Simulation summary

According to r2SCAN, the N(Si)-Au(Si) associate in elemental silicon-I (charge 0, C3v symmetry, local vibrational mode: the only one, 2-fold degenerate) (remark: the ground state's spin is unsure; another spin is lower in r2SCAN) has a fractional contribution of the defect's nitrogen atom to the kinetic energy of the mode of 0.78, a fraction of the mode's kinetic energy on a Si atom 1.85 Å from the defect's N atom (largest fraction among 3 such atoms) of 0.07, a kinetic energy fraction of the mode localized on the 2nd largest contributor of the 3 Si neighbors at 1.85 Å from the defect N of 0.07 and a fraction of the mode's kinetic energy on a Si atom 1.85 Å from the defect's N atom (3rd largest fraction among 3 such atoms) of 0.07.
At the r2SCAN level, the H(i)-Ge(Si) associate in α-quartz silicon(IV) oxide (charge +1, C1 symmetry, local vibrational mode: the 2nd highest of 2, a bend or wag of H across its bond to O) (remark: less sure, as it changed much in a smaller cell; may lie within the host's longitudinal optical band) shows a fractional contribution of the defect's hydrogen atom to the kinetic energy of the mode of 0.81, a modal KE fraction (O neighbour, 0.99 Å from defect H) of 0.08 and a vibration angle of the defect's H atom with respect to the c-axis of 59 degrees.